| Compound | Symmetry | Case | Functional | Result |
|---|---|---|---|---|
| bismuth | - | (11-20) film, ~12 Å thick, outermost Bi replaced by In | DFT (PBE) | average nearest-neighbor distance ⟨dNN⟩ 3.097 angstrom; vertical distance between the top and bottom atoms 8.603 angstrom; distance from a substituent to the closest unsubstituted atom of the slab 3.101 angstrom |
| IrGe | Pnma, No. 62 | (010) face, 7.1 Å thick layer | r2SCAN meta-GGA | average nearest-neighbor distance ⟨dNN⟩ 2.416 angstrom; geometric slab thickness excluding atomic radii 5.402 angstrom; closest atom–atom distance 2.402 angstrom |
| Li5Sn2 | R-3m, No. 166 | (0001) face, 6.6 Å thick layer | DFT (PBE) | average nearest-neighbor distance ⟨dNN⟩ 2.717 angstrom; geometric slab thickness excluding atomic radii 5.396 angstrom; closest atom–atom distance 2.698 angstrom |
| ordered In0.5Al0.5N | I-42d, No. 122 | (110) face, 6.6 Å thick layer | DFT (PBEsol) | average nearest-neighbor distance ⟨dNN⟩ 1.901 angstrom; geometric slab thickness excluding atomic radii 5.313 angstrom; closest atom–atom distance 1.800 angstrom |